Simulation summary

Calculations on Zn<sub>2</sub>Sn<sub>2</sub>SSe<sub>3</sub> in Pm (P = 2 GPa) with PBE0@PBE yield a computed minimum direct energy gap of 2.248 eV. With r2SCAN+rVV10, we obtain for monoclinic ordered GeS0.25Se0.25Te0.5 in Pm a mean distance between the germanium site and the 6 closest atoms of 2.966 Å. With HSE06, we obtain for a sheet of W2Te3S a computed E<sub>gap</sub> of 1.76 eV. Measurements on Na0.5Bi0.5TiO3 (alloy, rhombohedral perovskite, R3c) find a density of 6.01 g/cm³ (ceramic, X-ray density, powder XRD Rietveld). Calculations on bismuth sodium titanate in P4mm with LDA yield a unit cell dimension a of 5.383 Å, a c of 4.033 Å, a crystal density of 6.021 g/cm3, an average distance from each atom to its closest neighbor of 1.953 Å, a smallest first-neighbour distance of oxygen of 1.765 Å and a distance from oxygen to the furthest atom in its first coordination sphere of 1.935 Å. As measured, unstrained AlSb (F-43m) has an electron mass of 0.3 m_e (approximate). With SCAN, we obtain for aluminum antimonide (+3% (001) biaxial strain, out-of-plane dimension fixed) (remark: doubtful: the result may have an error that comes from the set-up or the analysis) an electron effective mass of 0.32 m_e. With PBE, we obtain for TaVLi<sub>2</sub>O<sub>6</sub> in R3 a crystal density of 5.236 g/cm3, an average distance from each atom to its closest neighbor of 1.874 Å, a unit cell dimension a of 5.106 Å, a c of 14.40 Å and a mean distance between the vanadium site and the 6 closest atoms of 1.932 Å. With PBEsol, we obtain for Magnéli phase V<sub>5</sub>O<sub>9</sub> in P-1 (+2.4% (001) biaxial strain, out-of-plane dimension fixed) a net spin moment of 0.50 Bohr magnetons per atom. With GLLB-SC, we obtain for BaCdF4 in R-3m an electron effective mass of 0.68 m_e. Calculations on AgCaAs in P6<sub>3</sub>/mmc with r²SCAN (remark: doubtful: the gap is so narrow that the bands may be crossed or inverted) yield a computed minimum direct energy gap of 0.062 eV. Calculations on AgSe in C2/c with SCAN yield an electronic density of states near the Fermi level (within about 0.4 eV) of 0.391 states/eV per atom. With LDA, we obtain for HfSc2Fe in P4/mmm (on the lattice of HfTi2Fe) an electronic density of states near the Fermi level (within about 0.2 eV) of 0.892 states/eV per atom and a mean magnitude of the group velocity on the Fermi surface of 3.093 10⁵ m/s. With PBE, we obtain for SnSi11 in Cm a computed minimum direct energy gap of 0.596 eV. Calculations on Ru<sub>2</sub>SnPb<sub>3</sub>O<sub>9</sub> in P4/mmm with PBEsol yield an electronic density of states near the Fermi level (within about 0.4 eV) of 0.370 states/eV per atom, a spin polarization near the Fermi level of -17.31 % and a maximum atom-resolved spin moment of 0.960 μB. With r2SCAN+rVV10+SOC, we obtain for InSbSTe<sub>2</sub> in R3m (remark: without LO-TO splitting) a top zone-centre optical mode of 222 cm^-1. Calculations on ZrHfN<sub>2</sub> in P4/nmm with PW91 yield an electronic density of states near the Fermi level (within about 0.2 eV) of 0.312 states/eV per atom. Calculations on CrFeI4 in Cm with rev-vdW-DF2 yield a formation enthalpy of -0.44 eV per atom. Calculations on BaZr2O5 in C2/m with PBEsol yield a formation enthalpy of -3.37 eV per atom. With PET-OMat-S (machine-learned potential), we obtain for CuPtMnCo<sub>2</sub>Al<sub>5</sub> in Pm a bulk modulus K of 135 GPa. With PBEsol, we obtain for RuTiO<sub>4</sub> in Cmmm a computed E<sub>gap</sub> of 0.00 eV. Calculations on a sheet of nickel(II) chloride (constrained to the ZnCl<sub>2</sub> lattice) with PBE yield an electron affinity (EA) of 5.64 eV. Calculations on ReNb<sub>3</sub>S<sub>8</sub> in P-6m2 (P = 1.5 GPa) with PBE+D3(BJ) yield a unit cell dimension a of 3.262 Å, a c of 23.11 Å, a crystal density of 5.625 g/cm3, an average distance from each atom to its closest neighbor of 2.436 Å and a mean distance between the niobium site and the 6 closest atoms of 2.452 Å. With LDA, we obtain for Ga3Al3AsP5 in P1 (at 2 GPa) an orientationally averaged effective hole mass (harmonic average) of 0.264 m_e. With PET-OMat-S (machine-learned potential), we obtain for Mo<sub>3</sub>WTa<sub>3</sub> in R3m a lowest q = 0 optical phonon frequency ν<sub>opt</sub> (minus sign if imaginary) of 123.1 cm^-1. With HSE06, we obtain for Y<sub>2</sub>LuLaO<sub>6</sub> in Pm (ε_[010] = -1%, uniaxial) a computed minimum direct energy gap of 5.455 eV.